Simulation summary

rev-vdW-DF2 run on Sn adatom on free-standing monolayer 2H-WSe2 (remark: such values missed their lab check) finished: transition level above valence band (+2/+1) = -0.48 eV, transition level below conduction band (+2/+1) = 2.08 eV, transition level relative to the vacuum level (+2/+1) = -5.79 eV, transition level above valence band (+1/0) = 0.45 eV, transition level below conduction band (+1/0) = 1.15 eV, transition level relative to the vacuum level (+1/0) = -4.87 eV
ωB97M-V//ωB97X-D3(BJ) run on gas-phase dissociative ionization e⁻ + MoCl4(NEtMe) → MoCl3(NEtMe) + Cl⁺ + 2 e⁻ (remark: not checked against measurements) finished: thermochemical threshold energy at 0 K = 15.20 eV
r²SCAN+rVV10 run on wurtzite ZnO, 180° domain wall, (10-10) wall plane, zigzag IDB*, +1% biaxial strain in the c-plane (remark: not checked against measurements) finished: wall energy = 171.2 mJ/m², barrier for the whole wall to move one step = 203.5 mJ/m², field that removes the barrier for the whole wall to move at 0 K = 15 MV/cm, change in polarization across the wall = 161.4 μC/cm²
transition-state theory on ωB97M-V//r²SCAN+rVV10 run on H/Si(001)-(2×1), reaction Si2H6(g) + H* → SiH3* + SiH4(g) (exchange with a surface group; the molecule's Si atom gives one of its own H atoms to the leaving group, and takes the surface's) at a surface Si atom, surface supercell of 2.36 nm² (remark: not checked against measurements) finished: log10 of the rate of crossing the barrier in s⁻¹ (from the gas at 1 Torr, per free site, 400 °C) = -8.7, log10 of the rate of crossing the barrier in s⁻¹ (from the gas at 1 Torr, per free site, 600 °C) = -6.1, log10 of the rate of crossing the barrier in s⁻¹ (from the gas at 1 Torr, per free site, 800 °C) = -4.4, log10 of the rate of crossing the barrier in s⁻¹ (from the gas at 1 Torr, per free site, 1000 °C) = -3.2, log10 of the rate constant of crossing the barrier in s⁻¹ (from the adsorbed state, 400 °C) = -1.5, log10 of the rate constant of crossing the barrier in s⁻¹ (from the adsorbed state, 600 °C) = 1.8
rev-vdW-DF2 run on elementary step Mo(NH2)I4* → Mo(NH2)I3* + I* on β-Mo2N(001) (Mo/N termination) (remark: this method puts whole depositions too far uphill; the program warned about an electronic state; close to its periodic image, so may depend on the cell's size) finished: reaction energy (each species adsorbed separately) = -1.31 eV
r²SCAN+rVV10 run on bare TiN(100) slab, inhibitor layer of diethyl sulfide (bound by Et2S → C2H5S* + C2H5*), in-plane cell area 1.78 nm², areal density of 0.6 molecules/nm² finished: mean length of the S-Ti bonds to the surface = 2.65 Å, mean Bader charge of a molecule's largest adsorbed fragment = -0.61 e, change in the cell's dipole moment from the uninhibited surface (positive if its positive end points outward) = -0.47 e Å
DFT (r2SCAN) run on amorphous InGaZnO4, Zn atom (with a share of the trapped electrons; neighbours O at 1.99, 1.99 and 2.17 Å; nearest metal Ga at 2.43 Å; 4.09 Å from the defect) at interstitial H (charge -1; as a hydroxyl; nearest metals In at 2.5 Å, Ga at 2.6 Å, Ga at 2.7 Å, In at 2.8 Å and Ga at 2.9 Å) (remark: a learned potential made the glass; metals trap two of the electrons, and in HSE06 such forms are almost never as stable as charge +1) finished: gain of s electrons in the atom's sphere (relative to the same atom without the defect) = 0.07
scalar-relativistic MP2 run on pair of neutral Mg and Al atoms in vacuum, state: lowest found, energy reference: free atoms (remark: not checked against measurements) finished: interaction energy (0.1 Å apart) = 11599.1 eV, interaction energy (0.125 Å apart) = 8147.2 eV, interaction energy (0.15 Å apart) = 6021.4 eV, interaction energy (0.2 Å apart) = 3581.7 eV, interaction energy (0.25 Å apart) = 2264.5 eV, interaction energy (0.3 Å apart) = 1500.4 eV